Calculated properties

otherwise Cl-covered Ge(001)-2×1, reaction SnCl2(g) → SnCl2* (addition to dangling bonds; the Sn atom bridges the two sites) at the two atoms of one dimer (bare Ge and bare Ge), 2.56 nm² cell by r²SCAN+rVV10 (remark: not checked against measurements; one of the step's bonds has already formed) → pre-reaction adsorption energy, negative when bound -0.91 eV
α-quartz SiO2(0001) with 9.7 F per nm², etch step (*O)SiF3 + F(g) → *O• + SiF4(g) (F• breaking the last Si-O back bond, from the Si side; once the site has reacted with 1 HF), 1.44 nm² cell by rev-vdW-DF2//r²SCAN+rVV10 (remark: not checked against measurements) → binding energy of the reactant on the surface before reaction (negative if bound) -0.17 eV, energy change of reaction, separated reactants to products after desorption -0.95 eV, energy of the adsorbed products relative to the separated reactants, before desorption -1.30 eV, energy to desorb the gaseous product 0.35 eV
Si(100)-2×1 covered by OH and H (one each per dimer), same-side OH arrangement along the dimer row, reaction O-H* + Sn(NMe2)4 → O-Sn(NMe2)3* + HNMe2 (first ligand exchange), 1.18 nm² surface cell by HSE06-D3(BJ)//r²SCAN+rVV10 (remark: not checked against measurements) → pre-reaction adsorption energy, negative when bound -1.28 eV, energy change on going from the separated reactants to the separated products -1.41 eV, E(adsorbed products) − E(separated reactants), before desorption -1.84 eV, desorption energy of the volatile product 0.44 eV